Calculated properties

Compound; Symmetry; Method; Electron DOS effective mass [m_0]; Conduction band effective density of states N_c at 300 K [per cm³]; CB1–CB2 separation [eV]; Effective mass (holes) [m_0]; Hole density-of-states effective mass [m_0]; Valence band effective density of states N_v at 300 K [per cm³]
ordered Rb0.5Li0.5Cl; Cmcm, orthorhombic; r2SCAN+rVV10; 0.45; 7.6e+18; 1.43; 1.8; 7.2; 4.9e+20
Sr2TiGeO6; Fm-3m, cubic; DFT (r2SCAN); 8.3; 6e+20; 0.00; 1.8; 5.0; 2.8e+20